Simulation summary

When an isolated pair of neutral Lu and Re atoms (lowest electronic state found, spin-unrestricted) is calculated with scalar-relativistic Hartree-Fock (remark: unlike r2SCAN's), the net number of unpaired spins (0.45 Å apart) is 4, the net number of unpaired spins (0.5 Å apart) is 2, the net number of unpaired spins (1.6 Å apart) is 2, the net number of unpaired spins (1.8 Å apart) is 4 and the net number of unpaired spins (2 Å apart) is 4.